DFT results

r²SCAN+rVV10 on r²SCAN geometries predicts that mode I cleavage on (111) in cadmium selenide (CdSe) (space group F4̄3m) (cut between atomic planes 2.65 Å apart, with Cd outermost on one side and Se on the other) (remark: not checked against measurements) has a rigid-block cohesive strength estimated at the separation of maximum traction in r2SCAN of 11.1 GPa.
r²SCAN+rVV10 on r²SCAN geometries gives mode I cleavage on (111) in indium arsenide (InAs) (space group F4̄3m) (cut between atomic planes 2.65 Å apart, with In outermost on one side and As on the other) (remark: not checked against measurements) a rigid-block cohesive strength estimated at the separation of maximum traction in r2SCAN of 13.7 GPa.
PBEsol on rescaled r²SCAN geometries gives cleavage on the (110) plane of VN (space group Fm-3m) (cut between atomic planes 1.45 Å apart, with V and N outermost on both sides) (remark: not checked against measurements; may be of another magnetic state; in r2SCAN the structure is unstable, or nearly so, even before it's strained) a rigid-block cohesive strength estimated at the separation of maximum traction in r2SCAN of 42.5 GPa.
PBEsol on rescaled r²SCAN geometries predicts that mode I cleavage on (0001) in silicon carbide (SiC) (space group P6₃mc) (wurtzite structure, cut between atomic planes 1.90 Å apart, with Si outermost on one side and C on the other) (remark: not checked against measurements) has a rigid-block cohesive strength estimated at the separation of maximum traction in r2SCAN of 55.8 GPa.
PBEsol on rescaled r²SCAN geometries predicts that cleavage through a sheet of interstitial H in the (10-10) plane of GaN (space group P63mc) (wurtzite structure, 12.09 H per nm² or 2 per primitive cell of the plane, neutral cell, cut between atomic planes 1.84 Å apart, with Ga and N outermost on both sides) (remark: not checked against measurements; the guests shear the closed cell, which makes the changes in the works too low; the guests' form in the crystal is probably only metastable) has a rigid-block cohesive strength estimated at the separation of maximum traction in r2SCAN of 10.2 GPa and a relative shift of the maximum traction from the pure-crystal value, estimated at the opening of maximum traction in r2SCAN of -71.8 %.